compound, symmetry, case, theory, remark, result, lab value
Fe7ZnC, I-4m2, -, r²SCAN, -, volume 11.4 Å³ per atom, -
rhombohedral Li4SrAs2, "R-3m, no. 166", start: HSE06, derived from G0W0@HSE06, -, E_g(G0W0) − E_g(HSE06) 0.61 eV, -
rhombohedral RbYS2, "R-3m, no. 166", -, r²SCAN, -, energy required to release solid S 4.11 eV per atom; first-step mass loss due to S release 13.4 %, -
trigonal SrAlSnH, "P3m1, no. 156", -, r²SCAN, -, magnetization M 0.00 μ_B/atom, -
LiCN, R3m, -, r²SCAN, -, E_form -0.28 eV per atom, LiCN (Pnma): formation enthalpy -121 kJ/mol
rhombohedral Ce2PTe, "R-3m, no. 166", -, GGA-PBE, -, D_calc 6.47 g cm⁻³; energy above the convex hull of competing phases -35 meV/atom; E_coh 5.15 eV per atom; electronic DOS g(E_F) 2.75 per eV per atom, -
hexagonal CaCdSn, "P-62m, no. 189", -, GGA-PBE, -, D_calc 5.53 g cm⁻³; E_coh 2.45 eV per atom; electronic DOS g(E_F) 0.17 per eV per atom, -
monoclinic RbCu2F5, "C2/c, no. 15", -, r2SCAN+rVV10, -, D_calc 4.51 g cm⁻³; energy above the convex hull of competing phases 31 meV/atom; E_coh 3.87 eV per atom, -
orthorhombic praseodymium scandate (PrScO3), "Cmcm, no. 63", -, r²SCAN, -, E_form -3.70 eV per atom, -
MgMoO4, C2/m, -, GGA-PBE, -, volume 19.8 Å³ per atom, -
half-Heusler yttrium palladium bismuthide, -, -, r2SCAN+rVV10, -, magnetization M 0.00 μ_B/atom, -
cubic RbCuCl2, "Pa-3, no. 205", -, r²SCAN, -, elastic shear modulus 3 GPa; Young's modulus 8 GPa, -
K2AgF6, I4/mmm, -, r²SCAN, -, calculated smallest valence-to-conduction band separation at the same k-point 0.55 eV, -
hexagonal TiPdAl, "P-62m, no. 189", -, r²SCAN, -, volume 15.6 Å³ per atom, -
rhombohedral TlTmTe2, "R-3m, no. 166", -, HSE, 4f levels left out, calculated electronic band gap 0.98 eV, -
tetragonal BaSrCuHgO4, "P4mm, no. 99", -, r²SCAN, -, magnetization M 0.00 μ_B/atom, -
hexagonal LaMgCo4, "P63mc, no. 186", -, r²SCAN, -, E_form 0.09 eV per atom, -
monoclinic Ni(CN)2, "C2/m, no. 12", -, r²SCAN, -, E_form 0.29 eV per atom, "Ni(CN)2 (phase not stated): formation enthalpy 30.5 kcal/mol (298 K, precipitated)"
tetragonal LuTiSi, "P4/nmm, no. 129", -, r²SCAN, -, volume 19.5 Å³ per atom, -
tetragonal PuZrN2, "I41/amd, no. 141", -, r²SCAN, -, maximum atomic magnetic moment μ_max 4.07 Bohr magnetons; spontaneous magnetization 0.00 T; magnitude of the spin polarisation of the Fermi-level density of states 0.0 %; energy gain of the FM state over the most stable alternative spin configuration -186 meV per magnetic atom, -
triclinic WSe6ICl6, "P-1, no. 2", -, r2SCAN+rVV10, the magnetic order is undecided, maximum atomic magnetic moment μ_max 0.56 Bohr magnetons; spontaneous magnetization 0.00 T; energy gain of the FM state over the most stable alternative spin configuration -1 meV per magnetic atom, -
orthorhombic titanium monoselenide (TiSe), "Pnma, no. 62", -, GGA-PBE, -, D_calc 5.98 g cm⁻³; energy above the convex hull of competing phases 26 meV/atom; E_coh 5.07 eV per atom; electronic DOS g(E_F) 0.56 per eV per atom, -
Ra2PbWO6, C2/m, -, r²SCAN, -, calculated smallest valence-to-conduction band separation at the same k-point 2.37 eV, -
anatase titanium dioxide, -, -, r²SCAN, -, E_form -3.34 eV per atom, "formation enthalpy -939.7 kJ/mol (anatase, 298 K)"